Computed values

Q: What does MACE-MPA-0 (machine-learned potential) give for SnCdCu₂O₄ [P3̄m1] (remark: doubtful: it includes the strain energy of another functional's geometry)?
A: The formation enthalpy is -0.8 eV atom⁻¹.